According to r2SCAN+D4, Ge(NH3)Br2 [Cm] has a formation energy of -0.5 eV/atom.